Crystal  Symmetry  Case  measured  Method  Remark  Result
Cs<sub>2</sub>AlGaC<sub>4</sub>O<sub>12</sub>  P-1  -1% [100] uniaxial strain  -  r²SCAN  -  lattice parameter a 4.706 Å; cell length b 7.393 Å; lattice constant c 8.253 Å; D<sub>calc</sub> 3.745 g/cm3; mean nearest-neighbour distance 1.522 Å; shortest center-to-vertex distance in the Cs coordination polyhedron 2.989 Å
NbSi3C4  R3m  -  -  HSE  -  D(E) averaged from about 0.2 eV below to about 0.2 eV above E<sub>F</sub> 0.258 states/eV per atom
Ga<sub>2</sub>Al<sub>6</sub>N<sub>4</sub>Sb<sub>3</sub>As  Cm  +3% [010] uniaxial strain  -  GGA-PBEsol  -  cell volume per atom 18.4 Å³/atom
ZrTiSe<sub>2</sub>Te<sub>2</sub>  P-3m1  -  -  rev-vdW-DF2  -  formation energy per atom -1.04 eV per atom
Ni<sub>5</sub>Au<sub>3</sub>  Cmmm  -  -  MS-B86bl  -  D(E) averaged from about 0.2 eV below to about 0.2 eV above E<sub>F</sub> 1.264 states/eV per atom; near-E<sub>F</sub> spin polarization -74.14 %; largest on-site spin moment 0.693 Bohr magnetons
MgGaF<sub>5</sub>  C2/c  biaxially strained by -3.6% in the (100) plane, cell otherwise fixed  -  r²SCAN  -  reciprocal of the direction-averaged inverse hole effective mass 3.588 m0; strain-induced change in total energy 27.87 meV/atom; average in-plane stress (σ<sub>xx</sub> + σ<sub>yy</sub>)/2 (tensile > 0) -10.79 GPa
LaPt<sub>2</sub>SbAs  P4/nmm  -  -  PET-OMat-S (machine-learned potential)  -  cell volume per atom 21.7 Å³/atom
MnFe<sub>5</sub>Co<sub>2</sub>  I4/mmm  -  -  MEAM (force field)  without LO-TO splitting  top zone-centre optical mode 304 1/cm
PdPt<sub>4</sub>Ni<sub>3</sub>  I4/mmm  biaxially strained by +1.5% in the (110) plane, cell otherwise fixed  -  GGA-PBEsol  -  net spin moment 0.48 μB per atom
Au<sub>2</sub>ZnO<sub>4</sub>  Fd-3m  -  -  DFT-LDA  doubtful: a missing or small moment may come from starting with too little spin, or none  calculated bandgap 0.00 eV
Cr<sub>2</sub>Ni<sub>2</sub>AgAu<sub>3</sub>  Fmmm  -  -  MACE-MPA-0 (machine-learned potential)  without LO-TO splitting  top zone-centre optical mode 232 1/cm
GdY<sub>3</sub>Ti<sub>4</sub>O<sub>12</sub>  Pm  -  -  SevenNet-0 (machine-learned potential)  not the ground state  incompressibility 166 GPa
Li<sub>2</sub>CN<sub>2</sub>  I4/mmm  biaxially strained by +1% in the (001) plane, cell otherwise fixed  -  GGA-PBEsol  -  mean nearest-neighbour distance 1.570 Å; shortest center-to-vertex distance in the N coordination polyhedron 1.236 Å; longest N bond length in the first coordination shell 1.236 Å
FeRh<sub>2</sub>Al<sub>3</sub>  P4/mmm  -  -  optB86b-vdW  -  cell volume per atom 12.7 Å³/atom
LaMn<sub>2</sub>In<sub>2</sub>B  P4/mmm  -  -  LAK  doubtful: it includes the strain energy of another functional's geometry  formation energy per atom -0.18 eV per atom
SrCuAsF  P4/nmm  -  -  GGA-PBEsol  -  incompressibility 67 GPa
V<sub>2</sub>Mo  P6<sub>3</sub>/mmc  -  -  DFT-LDA  doubtful: the average over energy may be far from the value at the Fermi level itself, and can even change the other way  D(E) averaged from about 0.4 eV below to about 0.4 eV above E<sub>F</sub> 1.040 states/eV per atom
zinc-blende CdSe  F-43m  -  CdSe (F-43m): Young's modulus = 53 GPa (film, on GaSb (211)B substrate, nanoindentation); CdSe (P63mc): shear modulus = 15.3 GPa, Poisson's ratio = 0.37  Stillinger-Weber (force field)  -  Voigt–Reuss–Hill shear modulus 31.25 GPa; VRH Young's modulus 78.48 GPa; C<sub>11</sub> 87.50 GPa; C<sub>12</sub> 36.53 GPa; C<sub>44</sub> 35.82 GPa; Voigt-Reuss-Hill Poisson ratio ν<sub>VRH</sub> 0.256
MgVS<sub>2</sub>  C2/m  -  -  r²SCAN  -  net spin moment 0.00 μB per atom
EuHgPb  P63mc  -  -  r²SCAN  -  formation energy per atom -0.60 eV per atom
Ru<sub>4</sub>RhNi  P3m1  at 5 GPa  -  r²SCAN  -  D(E) averaged from about 0.2 eV below to about 0.2 eV above E<sub>F</sub> 0.961 states/eV per atom
RuCo2Pt5Ni2  P2/m  -  -  GGA-PBEsol  -  v<sub>L</sub> (polycrystal) 5.081 km s⁻¹; transverse acoustic velocity v<sub>T</sub> in polycrystalline form 2.729 km s⁻¹; Debye temperature from elastic constants 384.1 K
BaHfN<sub>2</sub>O<sub>8</sub>  P-3m1  -  -  MACE-MPA-0+D3(BJ) (machine-learned potential)  -  lowest q = 0 optical phonon frequency ν<sub>opt</sub> (minus sign if imaginary) -110.2 1/cm
Bi<sub>2</sub>InS<sub>4</sub>Cl  C2/m  -  -  r²SCAN  -  electron band mass 0.30 m0
Co<sub>3</sub>PdNi<sub>2</sub>  P2/m  -  -  GGA-PBEsol  -  cell volume per atom 11.2 Å³/atom
RuFeZn<sub>4</sub>  Pmmm  -  -  r²SCAN  -  D(E) averaged from about 0.2 eV below to about 0.2 eV above E<sub>F</sub> 0.422 states/eV per atom; near-E<sub>F</sub> spin polarization -13.72 %; largest on-site spin moment 2.571 Bohr magnetons
Ca<sub>2</sub>CdO<sub>3</sub>  P-3m1  -  -  r²SCAN  -  cell volume per atom 13.6 Å³/atom
CuIn<sub>2</sub>PtO<sub>6</sub>  R3  -  -  GGA-PBEsol  -  D<sub>calc</sub> 8.381 g/cm3; mean nearest-neighbour distance 2.046 Å; lattice parameter a 5.363 Å; lattice constant c 13.94 Å; mean In-site bond distance (CN = 6) 2.195 Å
SrPd<sub>2</sub>SnP  I4mm  +2.4% (001) biaxial strain  -  GGA-PBEsol  -  cell volume per atom 20.5 Å³/atom
Ti<sub>3</sub>S<sub>4</sub>Te<sub>2</sub>  C2/m  -  -  HSE06+D3(BJ)  -  formation energy per atom -1.31 eV per atom
TmBi<sub>2</sub>O<sub>4</sub>Cl  P4/mmm  -  -  HSE  -  calculated bandgap 0.00 eV
Fe<sub>4</sub>Co<sub>8</sub>SiGe<sub>3</sub>  Pm-3m  -  -  GGA-PBEsol  -  formation energy per atom -0.25 eV per atom